Simulation summary

formula, space group, case, lab value, functional, remark, result
thortveitite-type In2Si2O7, -, -, -, PBEsol0, -, calculated band gap 5.13 eV
BN, F-43m, +3% uniaxial strain along [111], "unstrained BN (cubic, F-43m): band gap 6.4 eV", DFT-LDA, -, calculated band gap 4.36 eV
CsRbLu2Se4, P-1, P-1 order, -, PBE+D3(BJ), -, hole mass (harmonic mean over directions) 0.397 m_e
SrAl2Si2, P-3m1, uniaxial [0001] strain of -1%, -, DFT (PBEsol), without LO-TO splitting, highest zone-center phonon frequency 368 cm⁻¹
CaI2, -, sheet, -, DFT (PBE), -, mean in-plane Young's modulus of the sheet 18.32 N/m
SnSi3O8, C2, cell parameters taken from GeSi3O8, -, HSE03, -, calculated band gap 5.00 eV
In3NAs2, Immm, -, -, DFT (PBE), -, volume 20.2 Å³ per atom
InN, F-43m, +1% uniaxial strain along [111], "unstrained InN (3C, F-43m): a = 4.98 Å (298 K); unstrained InN (cubic, F-43m): density 6.97 g/cm³ (X-ray)", DFT (PBE), -, lattice constant a 5.048 Å; density 6.654 g/cm³; mean distance to the nearest neighbour 2.184 Å; shortest distance from In to its first shell of neighbours 2.184 Å; longest distance from In to its first shell of neighbours 2.191 Å; mean transverse strain -0.234 %
NbW2CN2, P3m1, under an applied pressure of 2 GPa, -, PET-OMat-S (machine-learned potential), -, volume 12.7 Å³ per atom
AgAl, Pm, "biaxial ε_∥ = +3%, (001) plane", -, DFT (PBEsol), -, "density of states within about 0.2 eV of the Fermi level 0.301 states/eV per atom; mean in-plane stress, positive in tension 3.960 GPa"
Mg4PCl5, P-62m, -, -, r2SCAN meta-GGA, without LO-TO splitting, highest zone-center phonon frequency 383 cm⁻¹
NiAs2, Fm-3m, -, -, DFT (PBEsol), -, bulk modulus 129 GPa
LaY4N5, R-3m, "biaxial ε_∥ = +2%, (0001) plane", -, r2SCAN meta-GGA, -, volume 15.9 Å³ per atom
antifluorite Rh2P, -, cell parameters taken from Rh2As, -, r2SCAN meta-GGA, -, density of states within about 0.2 eV of the Fermi level 0.358 states/eV per atom; mean Fermi velocity 7.881 10⁵ m/s; shear modulus (Hill average) 57.80 GPa; elastic constant C11 339.2 GPa; elastic constant C12 44.83 GPa; elastic constant C44 27.23 GPa
RuNi2Pb, Fm-3m, -, -, vdW-DF, without LO-TO splitting, highest zone-center phonon frequency 149 cm⁻¹
AgCd2AlTe4, Amm2, -, -, r2SCAN meta-GGA, -, hole mass (harmonic mean over directions) 0.280 m_e; energy relative to the Pmm2 order -15.22 meV/atom